First-principles data

crystal & symmetry & method & average electron effective mass [m₀] \\
\hline
HfGeSi2O8 & Imm2 & AM05 & 0.37 \\
ordered In0.5Al0.5Sb & P-4m2 & LDA & 0.04 \\